Computed values

formula; space group; theory; result
PaCoAl; P-62m; r2SCAN meta-GGA; "mean Bader effective charge Q_B of Pa 1.14 e; mean Bader effective charge Q_B of Co -2.09 e; mean Bader effective charge Q_B of Al 0.95 e"
rhombohedral AlAsSeZn; No. 160; r²SCAN shifted to the HSE06 gap; "real part of the refractive index at 589 nm with the electric field perpendicular to c 2.84; real part of the refractive index for E ∥ c at 589 nm 2.87"